Computed values

orthorhombic K4Na2Li2TeSe3 in Fmm2 by DFT-r2SCAN => mean atomic volume 28 A^3/atom